formula & space group & case & method & remark & result \\
\hline
Ca$_{4}$AsBiO & I4mm & N-for-O substitution, 1 in 5 & HSE06 & - & computed widest DOS gap near the Fermi level E$_{F}$ 1.667 eV; computed HOMO-LUMO gap 0.000 eV \\
intermetallic Ru$_{2}$CoAg & P3m1 & - & MACE-MPA-0 (machine-learned potential) & - & B$_{0}$ 187 GPa \\
BaAg2SiSTe3 & Cm & Ga substituting for Si, 1 in 4 & r²SCAN & - & energy of substitution -0.15 eV \\
intermetallic RuRh$_{8}$ & I4/mmm & (100) slab, 12.0 Å film & HSE06 & doubtful: it includes the strain energy of another functional's geometry & surface formation energy 2.60 J m-2 \\
magnesium zinc oxide MgZn$_{6}$O$_{7}$ & R3m & - & MACE-MPA-0 (machine-learned potential) & - & elastic constant C$_{44}$ 36.74 GPa; Poisson's ratio (Voigt–Reuss–Hill average) 0.349 \\
InSbTe3 & Pnma & sheet, 4 layers & r2SCAN+rVV10+SOC & - & directionally averaged hole effective mass (harmonic mean) 0.406 m0 \\
intermetallic Ba$_{2}$LaAg$_{6}$ & P6/mmm & (10$\bar{1}$0) slab, 14.4 Å film & HSE12s & - & density of electronic states g(E) within roughly 0.2 eV on either side of the Fermi level 0.548 states/eV per atom \\
Ag$_{2}$MnGeS$_{4}$ & I$\bar{4}$ & - & PBE0 & - & computed widest DOS gap near the Fermi level E$_{F}$ 2.997 eV; computed HOMO-LUMO gap 2.997 eV; largest local magnetic moment (spin contribution) 4.418 μ_B \\